Computed values

Formula; Symmetry; Case; Functional; Remark; Result; measured
dhcp Al; P6_3/mmc, #194; (0001) face, 11.6 Å thick; rSCAN; -; surface energy 0.88 J/m2; Al (Fm-3m): mean surface energy = 0.98 J/m² (crystal-vapor)
ordered Hf0.5Ti0.5Ge0.5Si1.5; C2, #5; neutral B at an interstitial site, vs. pure elements, 36 atoms/cell; r2SCAN+SOC; doubtful: it includes the strain energy of another functional's geometry; E_f 0.76 eV; -
KO3Br; R3m, #160; substitutional Na on the K site, substituted fraction x = 1/7; DFT-PBEsol; -; substitution energy E_sub 0.56 eV; -
FeB-type TiSi; Pnma, #62; (0 0 1) face, 7.4 Å thick; DFT-PBE; doubtful: it includes the strain energy of another functional's geometry; surface energy 2.52 J/m2; -
beta-Nb2N; P-31m; -; revPBE; -; DOS near E_F (about ±0.2 eV) 0.387 states/eV per atom; -
ordered Cd0.5Zn0.5O; P3m1, #156; neutral antisite Zn on the Cd sublattice, vs. pure elements, 36 atoms/cell; DFT-PBEsol; -; E_f -1.06 eV; -
ordered Cd0.75Hg0.25Se; P-43m, #215; -; Stillinger-Weber (force field); -; θ_D from elastic constants 228.6 K; -
In2GaAlSb2As2; Cm; -; DFT-PBEsol; -; "mass per unit volume 5.258 g cm⁻³; mean distance to the closest neighbouring atom 2.567 Å; lattice parameter along the a axis 14.30 Å; b 4.319 Å; unit cell dimension c 7.473 Å; conventional unit cell angle β 100.0 °"; -